Crystal, Space group, System, Method, Density of states within about 0.2 eV of the Fermi level [states/eV per atom]
Sn2GeC, "P-4m2, no. 115", under 4 GPa pressure, LDA, 0.117